Calculated properties

We ran r²SCAN+rVV10 on a C atom (bonded to 3 C and Ru; one of 2 alike) of intact adsorbed Ru(EtCp)2 on bare Ir(111) (coverage 0.98 per nm²) (remark: partly dissociated, with a bond stretched by over 18%; at best metastable, as a reacted form is lower) and found that its shortest C–C bond length is 1.42 Å, its max. C-C bond distance is 1.50 Å, its bonded C–Ru distance is 2.23 Å and its vertical distance above the highest heavy atom of the adsorbate-free surface is 4.8 Å.

We ran r²SCAN+rVV10 on a C atom (in C6H5S; bonded to 2 C and S, and to Mo of the surface) of reacted PhSH (split into C6H5S (on Mo) and H (on Mo)) on clean Mo(110) (coverage 0.89 per nm²) (remark: other products may be lower) and found that its shortest C–C bond length is 1.44 Å, its max. C-C bond distance is 1.45 Å, its bonded C–S distance is 1.82 Å, its C–Mo(surf) bond length is 2.15 Å and its vertical distance above the highest heavy atom of the adsorbate-free surface is 2.2 Å.

When a C atom (in C6H10; bonded to 2 C, and to Si of the surface) of reacted 3-hexyne (turned into C7H13 (with CH3 from the slab, on Si)) on a-SiO2 (4.1 Si-CH3/nm²) (coverage 0.69 per nm²) is calculated with r²SCAN+rVV10 (remark: one small patch, and a learned potential made the glass; other products may be lower), the shortest C–C bond length is 1.35 Å, the max. C-C bond distance is 1.53 Å, the C–Si(surf) bond length is 1.84 Å and the vertical distance above the highest heavy atom of the adsorbate-free surface is -0.4 Å.

We ran r²SCAN+rVV10 on a C atom (bonded to 3 C and Ru; one of 2 alike) of intact adsorbed tricarbonyl(2,3-dimethylbutadiene)ruthenium on 0.25 ML O(hcp)/Ru(0001)-(2×2) (coverage 0.99 per nm²) (remark: at best metastable, as a reacted form is lower) and found that its shortest C–C bond length is 1.43 Å, its max. C-C bond distance is 1.50 Å, its bonded C–Ru distance is 2.22 Å and its vertical distance above the highest heavy atom of the adsorbate-free surface is 3.3 Å.